hybrid DFT (HSE06) run on Pb2SnS3 (Pmmn) finished: energy relative to the Immm structure = -8.26 meV/atom
r2SCAN+D4 run on intermetallic Mg2Au2Ga (No. 43) (remark: doubtful: it includes the strain energy of another functional's geometry) finished: energy relative to the Immm structure = 28.93 meV/atom
hybrid DFT (HSE06) run on intermetallic AlNb2Mo (No. 123) (remark: doubtful: it includes the strain energy of another functional's geometry) finished: energy relative to the Immm structure = -34.72 meV/atom
rSCAN run on K2PdS2 (Pbam) (remark: doubtful: it includes the strain energy of another functional's geometry) finished: energy relative to the Immm structure = 23.71 meV/atom